Task: estimate the r2SCAN result for NaIrIn4 [Fmmm] (no spin).
Answer: density ρ 7.89 g/cm^3, cohesive energy 3.16 eV per atom and total DOS at the Fermi energy 0.388 per eV per atom

Q: What does r2SCAN give for MnMo2O4 [P2, No. 3]?
A: The density ρ is 6.49 g/cm^3, the energy relative to competing phases is 120 meV per atom and the cohesive energy is 5.52 eV per atom.

Q: What does r2SCAN give for NiMn3S6 [C2/m, No. 12]?
A: The density ρ is 4.02 g/cm^3, the energy relative to competing phases is 46 meV per atom, the cohesive energy is 3.97 eV per atom and the total DOS at the Fermi energy is 0.23 per eV per atom.

Task: estimate the PBE result for ZrV2N2 [R-3m, No. 166].
Answer: density ρ 6.49 g/cm^3, energy relative to competing phases 186 meV per atom, cohesive energy 6.60 eV per atom and total DOS at the Fermi energy 0.68 per eV per atom

Q: What does r2SCAN+U+rVV10 give for CsMnCl4 [R-3, No. 148]?
A: The density ρ is 3.17 g/cm^3 and the energy relative to competing phases is 36 meV per atom.

Q: What does r2SCAN give for CsRbNb2O6 [P-1, No. 2]?
A: The density ρ is 4.56 g/cm^3 and the cohesive energy is 5.85 eV per atom.

Q: What does r2SCAN give for Rh3Pt [I4/mmm]?
A: The density ρ is 14.83 g/cm^3, the cohesive energy is 5.52 eV per atom and the total DOS at the Fermi energy is 1.42 per eV per atom.

Q: What does r2SCAN+rVV10 give for lutetium oxide bromide [P4/nmm, No. 129]?
A: The density ρ is 7.74 g/cm^3, the energy relative to competing phases is 13 meV per atom and the cohesive energy is 6.15 eV per atom.

Task: estimate the r2SCAN result for orthorhombic inverse perovskite Sr3SiO.
Answer: density ρ 3.97 g/cm^3, energy relative to competing phases -19 meV per atom and cohesive energy 4.07 eV per atom

Q: What does r2SCAN give for Ni3SiAs5 [Pmn2_1, No. 31]?
A: The density ρ is 6.73 g/cm^3, the energy relative to competing phases is 49 meV per atom, the cohesive energy is 3.91 eV per atom and the total DOS at the Fermi energy is 0.25 per eV per atom.

Task: estimate the r2SCAN result for CuCr3VS6 [R3, No. 146].
Answer: density ρ 4.31 g/cm^3, energy relative to competing phases 34 meV per atom and cohesive energy 4.33 eV per atom

Task: estimate the r2SCAN+U result for K2MnPdF6 [P2_1/c, No. 14].
Answer: density ρ 3.95 g/cm^3 and energy relative to competing phases 48 meV per atom

Q: What does r2SCAN give for Ca3EuN2H2 [Pm, No. 6]?
A: The density ρ is 3.84 g/cm^3, the energy relative to competing phases is 11 meV per atom and the cohesive energy is 3.77 eV per atom.

Task: estimate the r2SCAN result for TiNi3 [R-3m].
Answer: density ρ 8.17 g/cm^3, cohesive energy 5.12 eV per atom and total DOS at the Fermi energy 0.228 per eV per atom

Task: estimate the r2SCAN+U result for MnPd2O6 [P-31m, No. 162].
Answer: density ρ 5.75 g/cm^3

Task: estimate the r2SCAN+U result for Na2MnP2O7 [C2/c].
Answer: density ρ 2.88 g/cm^3 and energy relative to competing phases 36 meV per atom

Task: estimate the r2SCAN+U result for hexagonal perovskite RbCoCl3 [P63/mmc].
Answer: density ρ 3.24 g/cm^3 and energy relative to competing phases -4 meV per atom

In the lab, NaBO2 (R-3c) shows a density of 2.46 g/cm³ (298 K).
Q: What does r2SCAN+rVV10 give for sodium metaborate [P2_1, No. 4]?
A: The density ρ is 2.71 g/cm^3, the energy relative to competing phases is 39 meV per atom and the cohesive energy is 5.71 eV per atom.

Task: estimate the r2SCAN result for VMn [Cmmm, No. 65].
Answer: density ρ 6.52 g/cm^3, energy relative to competing phases 99 meV per atom, cohesive energy 4.08 eV per atom and total DOS at the Fermi energy 0.46 per eV per atom

Q: What does r2SCAN+rVV10 give for sulvanite copper niobium sulfide [P-43m, No. 215]?
A: The density ρ is 4.25 g/cm^3, the energy relative to competing phases is -43 meV per atom and the cohesive energy is 4.62 eV per atom.

Q: What does r2SCAN+rVV10 give for Rb2MoS3 [Cmcm]?
A: The density ρ is 3.59 g/cm^3, the energy relative to competing phases is 84 meV per atom and the cohesive energy is 3.90 eV per atom.

Task: estimate the r2SCAN+rVV10 result for Al3AsO6 [P2_1/m, No. 11].
Answer: density ρ 3.99 g/cm^3, energy relative to competing phases 69 meV per atom and cohesive energy 5.93 eV per atom

Q: What does r2SCAN give for MnCoNi [P4/nmm, No. 129]?
A: The density ρ is 8.10 g/cm^3, the energy relative to competing phases is 65 meV per atom, the cohesive energy is 4.33 eV per atom and the total DOS at the Fermi energy is 0.46 per eV per atom.

Task: estimate the r2SCAN+rVV10 result for PbTaSe2 [P-6m2, No. 187].
Answer: density ρ 9.41 g/cm^3, energy relative to competing phases -29 meV per atom, cohesive energy 4.98 eV per atom and total DOS at the Fermi energy 0.43 per eV per atom

Q: What does r2SCAN+U give for KBaMo2O6 [I-4m2, No. 119]?
A: The density ρ is 5.95 g/cm^3.

Task: estimate the PBE result for CuB6S3 [C2/m].
Answer: density ρ 3.23 g/cm^3, energy relative to competing phases 50 meV per atom, cohesive energy 5.18 eV per atom and total DOS at the Fermi energy 0.03 per eV per atom

Task: estimate the PBE result for Cs2TiTe3 [C2/m, No. 12].
Answer: density ρ 3.95 g/cm^3, energy relative to competing phases -89 meV per atom and cohesive energy 3.29 eV per atom

In experiments on Pb2P2Se6 (P21/c), the density is 6.14 g/cm³.
Task: estimate the r2SCAN result for lead selenohypodiphosphate [P2_1/c, No. 14].
Answer: density ρ 5.88 g/cm^3, energy relative to competing phases -102 meV per atom and cohesive energy 3.17 eV per atom

Task: estimate the r2SCAN+U result for Cr3F7 [Cmmm].
Answer: density ρ 3.48 g/cm^3 and energy relative to competing phases 55 meV per atom

Q: What does PBE give for KAsSe2 [Cc, No. 9]?
A: The density ρ is 3.29 g/cm^3, the energy relative to competing phases is -20 meV per atom and the cohesive energy is 2.90 eV per atom.

Q: What does r2SCAN+rVV10 give for ThMn2AsN [Cmcm, No. 63]?
A: The density ρ is 8.00 g/cm^3, the energy relative to competing phases is 76 meV per atom, the cohesive energy is 5.33 eV per atom and the total DOS at the Fermi energy is 0.29 per eV per atom.

Task: estimate the r2SCAN+U result for Mg5NiMnO8 [Immm, No. 71].
Answer: density ρ 4.24 g/cm^3 and total DOS at the Fermi energy 0.017 per eV per atom